Computed values

Ni5Cu2Au2 (Immm, No. 71), biaxially strained by +1% in the (001) plane | PET-OMat-S (machine-learned potential) | average volume per atom: 13 Å^3/atom
CdHg3S2Te2 (R3m) | Stillinger-Weber (force field) | average volume per atom: 29 Å^3/atom
AlScPt2Ga2 (P-3m1, No. 164) | DFT (r2SCAN) | average volume per atom: 16 Å^3/atom
Cu4Ag2Al9 (C2/m), -0.75% uniaxial strain along [010] | DFT (r2SCAN) | average volume per atom: 15 Å^3/atom